Computed values

We ran HSE06 on In2LuAlSe4S2 in P1, #1 (remark: doubtful: it includes the strain energy of another functional's geometry) and found that its mixing energy relative to In2LuAlS6 and In2LuAlSe6 in the R3 structure is 8.311 meV per atom.

When B19 TiPt in Pmma is calculated with PET-OMat-S (machine-learned potential) (remark: without LO-TO splitting), the highest-frequency Γ mode without LO–TO splitting is 237 1/cm.